Calculations on FeLiP (P4/nmm) (+4.5% strain along the [110] axis, no transverse cell relaxation) with TPSS yield a DOS within ~0.2 eV of E_F of 0.491 states/eV per atom.

Calculations on AgZn (P4/mmm) (+3% shear strain between [110] and [001]) with LDA+SOC yield a DOS within ~0.2 eV of E_F of 0.242 states/eV per atom and an average Fermi velocity of 14.31 10⁵ m/s.

Calculations on Bi₂Na (Fd3̄m) with DFT-r2SCAN (remark: doubtful: the k-mesh, or the interpolation on it, may be too coarse) yield a DOS within ~0.2 eV of E_F of 0.582 states/eV per atom.

Calculations on Ba3N (P63/mcm) (-0.5% uniaxial strain along [0001]) with DFT-PBE yield a DOS within ~0.2 eV of E_F of 0.770 states/eV per atom, a strain energy of 0.226 meV atom⁻¹ and an axial stress under uniaxial loading (tensile positive) of -0.244 GPa.

With DFT-PBE, we obtain for SnNi₂Mo (Fm3̄m) a DOS within ~0.2 eV of E_F of 1.005 states/eV per atom, an average Fermi velocity of 2.329 10⁵ m/s, a spin polarization ratio near the Fermi energy of 37.07 % and a highest spin magnetic moment among all atomic sites of 0.847 μ_B.

With DFT-PBE, we obtain for InCu (P6̄m2) a DOS within ~0.2 eV of E_F of 0.328 states/eV per atom.

With DFT-PBE, we obtain for TiZr₂HfSi₄ (Pm) a DOS within ~0.2 eV of E_F of 0.266 states/eV per atom.

Calculations on NiLaAsO (P4/nmm) (at 4 GPa) with DFT (LDA) yield a DOS within ~0.2 eV of E_F of 0.417 states/eV per atom.

Calculations on CdTi (R3̄m) with SCAN yield a DOS within ~0.2 eV of E_F of 0.799 states/eV per atom and an average Fermi velocity of 2.933 10⁵ m/s.

With DFT-PBEsol, we obtain for Si₃C (R3m) (uniaxial strain ∥ [0001]: -1%) a DOS within ~0.2 eV of E_F of 0.219 states/eV per atom and an average Fermi velocity of 7.967 10⁵ m/s.

Calculations on Sr2CoMnO5 (P4/mmm) (+2.4% uniaxial strain along [001]) with revPBE yield a DOS within ~0.2 eV of E_F of 0.657 states/eV per atom, a spin polarization ratio near the Fermi energy of -73.68 %, a highest spin magnetic moment among all atomic sites of 3.166 μ_B, a strain energy of 4.241 meV atom⁻¹ and an axial stress under uniaxial loading (tensile positive) of 4.089 GPa.

With DFT-PBE, we obtain for C15 Co₂Hf (Fd3̄m) a DOS within ~0.2 eV of E_F of 1.278 states/eV per atom, a spin polarization ratio near the Fermi energy of -43.18 % and a highest spin magnetic moment among all atomic sites of 0.751 μ_B.

Calculations on copper with LAK yield a DOS within ~0.2 eV of E_F of 0.291 states/eV per atom and an average Fermi velocity of 11.43 10⁵ m/s.

With DFT-PBE, we obtain for Ru₂Pt (I4/mmm) a DOS within ~0.2 eV of E_F of 0.907 states/eV per atom and an average Fermi velocity of 5.301 10⁵ m/s.

Calculations on PtNiCuAl (P4mm) with SCAN yield a DOS within ~0.2 eV of E_F of 0.464 states/eV per atom and an average Fermi velocity of 4.640 10⁵ m/s.

With DFT-r2SCAN, we obtain for NiZnPCl (I4̄m2) (at 1.5 GPa) a DOS within ~0.2 eV of E_F of 0.531 states/eV per atom.

With DFT-PBE, we obtain for Al₂Ti₅C₃ (R3̄m) (-1% (0001) biaxial strain) a DOS within ~0.2 eV of E_F of 0.345 states/eV per atom, a strain energy of 3.196 meV atom⁻¹ and an avg. in-plane stress (+ = tension) of -3.828 GPa.

With DFT-r2SCAN, we obtain for mercury(II) selenide (Fm3̄m) (cell parameters taken from PbSe) a DOS within ~0.2 eV of E_F of 0.669 states/eV per atom, an average Fermi velocity of 4.614 10⁵ m/s, a c11 of 4.30 GPa, a c12 of 23.88 GPa and a c44 of 16.85 GPa.

Calculations on HfN (P63mc) with r²SCAN+rVV10 yield a DOS within ~0.2 eV of E_F of 0.694 states/eV per atom and an average Fermi velocity of 3.766 10⁵ m/s.

With DFT-PBE, we obtain for manganese disulphide (Pnnm) (uniaxial strain ∥ [100]: -0.75%) a DOS within ~0.2 eV of E_F of 0.240 states/eV per atom and a highest spin magnetic moment among all atomic sites of 1.296 μ_B. When unstrained MnS2 (Pa-3) is measured, the ordered moment is 5 μB (for Mn, 4.2 K).

With DFT-r2SCAN, we obtain for CV₂ (P3̄m1) (+2.25% (0001) biaxial strain) a DOS within ~0.2 eV of E_F of 0.462 states/eV per atom, an average Fermi velocity of 2.302 10⁵ m/s, a strain energy of 18.49 meV atom⁻¹ and an avg. in-plane stress (+ = tension) of 11.63 GPa.

Calculations on fcc elemental iron (Fm3̄m) with DFT-PBE (remark: not the ground state) yield a DOS within ~0.2 eV of E_F of 1.482 states/eV per atom, an average Fermi velocity of 3.764 10⁵ m/s, a spin polarization ratio near the Fermi energy of 13.02 %, a G_H of 141.4 GPa, a VRH Young's modulus of 347.0 GPa and a c11 of 338.2 GPa. In experiments on it, the Young's modulus is 120 GPa (austenite (fcc), 1185 K, dynamic technique) and the C11 is 154 GPa (fcc, 1428 K). In experiments on Fe (Im-3m), the shear modulus is 81.6 GPa (293 K).

Calculations on Pb₅C₃Ge₂ (P3m1) (at 4.5 GPa) with DFT-PBEsol yield a DOS within ~0.2 eV of E_F of 0.270 states/eV per atom.

Calculations on MoWSb₂ (P6̄m2) ((101̄0) plane strained biaxially by +1.6%, remaining dimensions unchanged) with DFT-PBEsol yield a DOS within ~0.2 eV of E_F of 0.557 states/eV per atom and an average Fermi velocity of 4.765 10⁵ m/s.

With PBE+D3(BJ), we obtain for barium silicide (I4/mmm) a DOS within ~0.2 eV of E_F of 0.379 states/eV per atom and an average Fermi velocity of 8.704 10⁵ m/s.

With DFT-PBEsol, we obtain for zirconium monosulfide (P4/nmm) a DOS within ~0.2 eV of E_F of 0.619 states/eV per atom and an average Fermi velocity of 5.427 10⁵ m/s.

Calculations on In6Sn (C2/m) with DFT-PBEsol (remark: doubtful: the k-mesh, or the interpolation on it, may be too coarse) yield a DOS within ~0.2 eV of E_F of 0.442 states/eV per atom.

Calculations on Al₅Cd₃ (P2/m) with optB88-vdW yield a DOS within ~0.2 eV of E_F of 0.365 states/eV per atom.

Calculations on Cu₂VGe (P4/mmm) (cell parameters taken from VZn₂Ge) with DFT-PBEsol yield a DOS within ~0.2 eV of E_F of 0.592 states/eV per atom and an average Fermi velocity of 2.998 10⁵ m/s.

Calculations on SnCuAg₂ (Pmn2₁) (at 10 GPa) with PW91 yield a DOS within ~0.2 eV of E_F of 0.233 states/eV per atom.

Calculations on Ni₆ZrHf (P6̄m2) (uniaxial strain ∥ [112̄0]: +1%) with revPBE yield a DOS within ~0.2 eV of E_F of 0.261 states/eV per atom.

Calculations on an isolated sheet of palladous bromide (cell parameters taken from NiBr₂) with DFT (LDA) yield a DOS within ~0.2 eV of E_F of 1.574 states/eV per atom.